Calculated properties

Q: What does r2SCAN give for InAl3PAs3 [R3m, No. 160]?
A: The heat of formation is -0.6 eV per atom.